First-principles data

Formula & Space group & Functional & Theoretical band gap [eV] \\
\hline
orthorhombic Na$_{3}$GaAs$_{2}$ & #72 & HSE06 hybrid DFT & 1.4 \\